| crystal | system | theory | remark | shortest C–H bond length [Å] | d_max(C–H) [Å] | minimum C–C bond length [Å] | upper end of the C–C bond-length range [Å] | vertical position with respect to the top non-H surface atom prior to adsorption [Å] |
|---|---|---|---|---|---|---|---|---|
| (101)-oriented α-cristobalite SiO2 with a single-silanol surface concentration of 4.9 × 10¹⁴ cm⁻² | C atom (in C7H9Mn; bonded to 2 H and 2 C) of the adsorbed product of the step O-H* + Mn(EtCp)2 → O-Mn(EtCp)* + EtCpH, at a coverage of 0.61/nm² | r2SCAN+rVV10 | the product may have lower forms | 1.09 | 1.10 | 1.50 | 1.53 | 2.0 |